{"formula": "one aluminum atom incorporated on the zirconium sublattice of ZrSi2 at 4.3 Å below the silicon-terminated (021) face", "case": "axes c < a < b", "xc": "r2SCAN+rVV10 on rescaled rev-vdW-DF2 geometries", "remark": "the same calculation in rev-vdW-DF2 missed its lab check on pure metals", "substitution energy E_sub (Al on the Zr site, elemental solid reference states) [eV]": 4.21}